Computed values

| Formula | Space group | System | Functional | Theoretical energy gap [eV] |
|---|---|---|---|---|
| triclinic Pb4H6Cl10Si4 | P-1 | -3.6% uniaxial strain along [100], other dimensions held | HSE06+D3(BJ) | 2.97 |
| ZrPtS3Se | Cm | on the lattice of ZrSnS3Se | HSE06+D3(BJ) | 1.12 |
| cubic CuAlF4 | P-43m | at 4 GPa | HSE06 hybrid DFT | 2.81 |
| HfTaTeSSe2 | Pm | -1.2% biaxial strain in the (001) plane | HSE12 | 0.00 |
| monoclinic C32H22O2 | P21/c | at 2 GPa | DD-r2SCANH | 2.74 |
| CdSiN2 | I-42d | +1.2% biaxial strain in the (001) plane | HSE06 hybrid DFT | 3.05 |
| monoclinic NiAg5In4 | C2/m | - | HSEsol | 0.00 |
| orthorhombic MgCdZn2O4 | Pmm2 | - | HSE06 hybrid DFT | 2.30 |
| Rb4CdZnSn2 | C2/m | - | HSE06 hybrid DFT | 0.67 |
| cubic TiPtGe | P-43m | - | HSE12 | 0.00 |
| V5B6 | Cmmm | +1.2% biaxial strain in the (001) plane | r2SCAN meta-GGA | 0.00 |
| tetragonal Y6Cu4AgAu | I4/mmm | - | DFT-LDA | 0.00 |
| hexagonal In4SiC4 | P63mc | - | HSEsol | 0.47 |
| monoclinic AgZnGaSe3 | Cm | +1.5% uniaxial strain along [010], other dimensions held | GGA-PBEsol | 0.00 |
| monoclinic C8H2F4O4 | C2/m | - | HSEsol | 5.20 |
| trigonal W3S2Se4 | P3m1 | +1.5% uniaxial strain along [11-20] | r2SCAN+rVV10 | 0.64 |